Calculated properties

- TiZn2O4 (space group C2): r2SCAN shifted to the HSE06 gap refractive index at 589 nm for light polarized at 30° to a 2.15, refractive index at 589 nm for light polarized along b 2.17, principal refractive index at 589 nm (axis inclined 30° to c) 2.18 [measured: TiZn2O4 (Fd-3m): refractive index = 2.17 (at 589 nm)]
- PdCoRb2O4 (space group Amm2): r2SCAN+U shifted to the HSE06 gap refractive index for 589 nm light polarised parallel to the a-axis 3.38, refractive index at 589 nm for light polarized along b 1.64, refractive index along the c axis at 589 nm 2.08